Simulation summary

At the r2SCAN ΔSCF on r2SCAN+rVV10 geometries level, a surface Ru atom (bonded to 6 Al and 4 Ru, and to 2 C of the adsorbate; 0.2 Å above the adsorbate-free surface's top heavy atom) beside intact adsorbed thiophene on clean RuAl(110) surface (surface coverage 1.00 nm⁻²) (remark: its lab check passed, but had no case like this; at best metastable, as a reacted form is lower) shows a core-level Ru 3d5/2 binding-energy shift (relative to the substrate's own line) of 0.31 eV, an initial-state part of the Ru 3d5/2 shift (relative to the substrate's own line) of 0.32 eV and a final-state (screening) part of the Ru 3d5/2 shift (relative to the substrate's own line) of -0.01 eV.